Calculated properties

Within r²SCAN-D4/SMD//B3LYP-D4, Si-H scission by OH⁻ (aq., Si(GeH₃)(OH)₂-H cluster for SiGe) (1 M etchant, 3 more waters treated explicitly, associative channel) (remark: this method missed its lab check; the change with temperature is unreliable) is found to have a log10(k_Eyring/s⁻¹) per bond at 80 °C with 1 mol/L etchant of 5.4.